First-principles data

According to DFT-PBE, Ca1 O6 Sr1 Zr2 (P4/mmm, no. 123) has a cell volume per atom of 14.3 A^3/atom.